## KP (potassium monophosphide) (space group P2<sub>1</sub>2<sub>1</sub>2<sub>1</sub>, orthorhombic), Te-for-P substitution (TeP) (6-fold site), site fraction 1/16
TM results
net magnetic moment of the simulation cell (spin only): 1 μ_B
maximum site-projected spin moment: 0.212 μ_B

## RbAlO<sub>2</sub> (rubidium aluminate) (space group I-42d, tetragonal), (1 1 0) slab, 4.0 Å thick film
PBEsol results
surface energy per unit area: 1.1 J/m2

## LaY<sub>2</sub>Pd<sub>9</sub> (space group P4/mmm, tetragonal), neutral N interstitial (N<sub>i</sub>), 24-atom simulation cell, with respect to the elemental phases
PET-OMAD-S (machine-learned potential) results
formation energy: 1.3 eV

## MgCdZn2O4 (space group I-4), N substituting for O, 1 in 16
LDA results
remark: doubtful: it includes the strain energy of another functional's geometry
substitutional energy: 4.7 eV

## CaNi<sub>5</sub>Al<sub>7</sub> (space group C2, monoclinic), Ga-for-Al substitution (GaAl) (next to 6 Al and 4 Ni), site fraction 1/14
LDA results
remark: doubtful: it includes the strain energy of another functional's geometry
substitutional energy: 0.1 eV

## HfSe<sub>3</sub> (hafnium triselenide) (space group P2<sub>1</sub>/m, monoclinic), isolated sheet, N = 3 layers
HSE06+D3 results
theoretical band gap E<sub>g</sub>: 1.0 eV
measured: bulk HfSe3 (ZrSe3 type, P21/m): optical gap = 1.02 eV (diffuse reflectance spectroscopy)

## BaCaMgAu<sub>2</sub> (space group I-4m2, tetragonal), Zn-for-Mg substitution (ZnMg), site fraction 1/5
r2SCAN results
density of electronic states g(E) within roughly 0.4 eV on either side of the Fermi level: 0.588 states/eV per atom

## Ta<sub>4</sub>AlSi (space group I422, tetragonal), (1 0 0) slab, 12.4 Å thick film
HSE12s results
theoretical band gap E<sub>g</sub>: 0.0 eV

## VSn2S5Se (space group Cm), sheet, 2 layers
vdW-DF results
density of electronic states g(E) within roughly 0.2 eV on either side of the Fermi level: 0.292 states/eV per atom
spin polarisation of the electronic states near the Fermi level: 84.65 %
maximum site-projected spin moment: 1.134 μ_B

## SrMgAg<sub>5</sub> (space group I-4m2, tetragonal)
PBEsol results
C<sub>33</sub>: 128.9 GPa
C<sub>44</sub>: 21.93 GPa
Poisson's ratio ν<sub>H</sub> in the Hill approximation: 0.340
longitudinal sound velocity v<sub>l</sub> (polycrystalline): 3.698 km s⁻¹
polycrystalline transverse sound velocity: 1.820 km s⁻¹
θ<sub>D</sub>^el: 224.2 K

## B2 PdCu (space group Pm-3m, cubic), Ir-for-Pd substitution (IrPd), site fraction 1/16
r2SCAN results
cell parameter a: 2.978 Å
doped-site bond distance d<sub>avg</sub>, averaged over the 8 nearest neighbours: 2.565 Å
change in average atomic volume: -0.200 %

## MoFe3Ir12 (space group P4/mmm), Ni substituting for Ir (site 4 of 5), 8.33% Ni
PBEsol results
remark: not the ground state
cell parameter a: 3.774 Å
lattice constant c: 15.15 Å
doped-site bond distance d<sub>avg</sub>, averaged over the 12 nearest neighbours: 2.664 Å
change in average atomic volume: -1.452 %

## Y<sub>3</sub>Au<sub>4</sub>Si<sub>4</sub> (space group Immm, orthorhombic), neutral antisite Au on the Si sublattice (AuSi) (3-fold site), 33-atom simulation cell, with respect to the elemental phases
BEEF-vdW results
remark: doubtful: it includes the strain energy of another functional's geometry
formation energy: 1.0 eV

## Ca3IrSn3 (space group P-1), neutral Ca interstitial, 28-atom cell
r2SCAN results
density of electronic states g(E) within roughly 0.4 eV on either side of the Fermi level: 0.359 states/eV per atom

## ordered Mg<sub>0.5</sub>Hg<sub>0.5</sub>Te<sub>0.5</sub>Se<sub>0.5</sub> (space group Pm, monoclinic)
HSE06 results
remark: doubtful: it includes the strain energy of another functional's geometry
E<sub>mix</sub> (ref. MgHgTe<sub>2</sub> and MgHgSe<sub>2</sub>, both Pmn21): 15.80 meV atom⁻¹

## CsAgBr<sub>2</sub> (space group P4/nmm, tetragonal), (1 0 0) slab, 10.4 Å thick film
PET-MAD-S 1.6 (machine-learned potential) results
surface energy per unit area: 0.2 J/m2